First-principles data

Calculations on a (0001) surface slab of Ti (~9 Å thick, outermost Ti replaced by Ta) with PBEsol yield a mean nearest-neighbour distance of 2.859 Å, a thickness d from the bottommost to the topmost atom of 6.970 Å and a distance from a substituted site to the nearest host atom in the film of 2.859 Å.